monoclinic ZrO2 (space group P21/c), Sc on Zr's site next to interstitial H, charge 0, C1 symmetry, local vibrational mode: the highest of 3, mainly a stretch of O-H / r²SCAN (remark: rough, as the stretch pulls hard on its neighbours) / harmonic wavenumber 3402 cm-1 / harmonic wavenumber (D in place of the defect's H) 2475 cm-1 / harmonic wavenumber (¹⁸O in place of ¹⁶O at an O 0.98 Å from the defect's H) 3391 cm-1
HfZrO4 (space group Pc), N on O's site, polar orthorhombic phase, Hf and Zr in alternate (001) planes, charge -1, at a 4-fold site of O, C1 symmetry / PBEsol at r²SCAN's lattice / mean distance from N to 2 Hf neighbours (for the defect's N) 2.131 Å
Sc,Nb-codoped polar orthorhombic ZrO2 (Pca2₁) with 12.5% Sc and 12.5% Nb on the cation sites, zero pressure, one Zr24Sc4Nb4O64 SQS / r²SCAN+rVV10 / mean static permittivity (at fixed strain) 26.6 / static permittivity along the long axis a (at fixed strain) 22.7 / static permittivity along b (at fixed strain) 28.5 / static permittivity along the polar axis c (at fixed strain) 28.6
gas-phase protonolysis TS for CrO2Cl2 + HCOOH → CrO2(HCOO)Cl + HCl, singlet pathway / ωB97X-D3(BJ) / H-Cl distance (forming bond) 1.43 Å / H-Cl Mayer bond order (forming bond) 0.67